| Compound | Space group | System | Functional | Remark | Result |
|---|---|---|---|---|---|
| PtReN$_{2}$ | P$\bar{6}$m2 | - | r²SCAN | - | bulk elastic modulus 331 GPa |
| N-wollastonite (YSiO$_{2}$N) | C2/c | (1 0 $\bar{1}$) facet | r²SCAN | - | ionization energy 6.35 eV |
| Si$_{2}$O$_{3}$Cl$_{2}$ | R$\bar{3}$ | - | r2SCAN+rVV10 | - | crystallographic density D$_{x}$ 2.16 g cm⁻³; energy above the lowest-energy combination of other phases 34 meV/atom; atomisation energy per atom 5.44 eV/atom |
| Hf$_{2}$N$_{2}$Po | Immm | - | HSE | - | calculated smallest direct gap 1.05 eV; calculated E$_{g}$ (with SOC) 0.75 eV; crystallographic density D$_{x}$ 9.98 g cm⁻³; energy above the lowest-energy combination of other phases 32 meV/atom |
| YZrN$_{2}$ | R$\bar{3}$m | (10$\bar{1}$4) facet | r²SCAN | - | surface energy 1.35 J/m² |
| GaAl$_{2}$Sb$_{3}$ | Cc | - | r2SCAN+rVV10 | - | atomic volume 28.9 Å3/atom |
| WZnGa$_{2}$ | I4/mmm | (1 1 2) facet, slab: large | RPBE | - | DFT (RPBE) adsorption energy for H* -0.62 eV |
| magnesium metaborate | P2$_{1}$ | - | r²SCAN | - | crystallographic density D$_{x}$ 3.15 g cm⁻³; energy above the lowest-energy combination of other phases 23 meV/atom; atomisation energy per atom 6.37 eV/atom |
| Mo$_{7}$Si$_{16}$AsO$_{48}$ | P1 | - | HSE | the magnetic order is undecided | total magnetic moment per atom 0.01 μB/atom |
| tantalum disulphide | P$\bar{6}$2c | - | r2SCAN+rVV10 | - | sliding barrier ΔE$_{slide}$ 0.19 meV Å⁻²; sliding energy barrier (higher value if there are two interlayer gaps) 0.19 meV Å⁻² |
| Li$_{2}$ZnMn$_{3}$O$_{8}$ | P2$_{1}$3 | (1 1 0) facet | r²SCAN | may be polar | surface energy 1.50 J/m² |
| Ca$_{2}$CrTc$_{2}$O$_{12}$ | Pbcn | - | r²SCAN | - | atomic volume 20.2 Å3/atom |
| rhombohedral N5NaSc2Ta2 | R-3m, no. 166 | - | r2SCAN+rVV10 | - | crystallographic density D$_{x}$ 8.05 g cm⁻³; energy above the lowest-energy combination of other phases 66 meV/atom; atomisation energy per atom 6.64 eV/atom; total density of states (TDOS) at E$_{F}$ 0.29 per eV per atom |
| K$_{6}$Li$_{3}$Al$_{3}$Sb$_{2}$As$_{4}$ | C222 | - | r2SCAN+rVV10 | - | total magnetic moment per atom 0.00 μB/atom |
| AgZn$_{16}$Ge$_{8}$Si$_{8}$As$_{31}$ | P1 | - | r2SCANh | - | total magnetic moment per atom 0.00 μB/atom |
| LiPb$_{3}$SiSe$_{4}$I$_{3}$ | P6$_{3}$ | - | HSE | - | calculated band gap 3.10 eV |